Calculated properties

Crystal  Space group  Method  Mean linear thermal expansion at 300 K by r2SCAN [10⁻⁶/K]  Mean linear thermal expansion from 300 to 1000 K by r2SCAN [10⁻⁶/K]  Mean Grüneisen parameter at 300 K by r2SCAN  Thermal pressure coefficient at 300 K by r2SCAN [MPa/K]
delta1-MoN  -  r2SCAN, quasi-harmonic to first order  7.5  8.74  2.39  8.07
Cu2CdSnTe2S2  C2, No. 5  r2SCAN+rVV10, quasi-harmonic to first order  8.3  8.9  0.97  1.52
MnNi4Al3  R-3m, No. 166  r2SCAN, quasi-harmonic to first order  11.1  12.1  1.74  5.53
antiperovskite Y3TlC  Pm-3m, No. 221  r2SCAN, quasi-harmonic to first order  8.53  9.1  1.31  2.10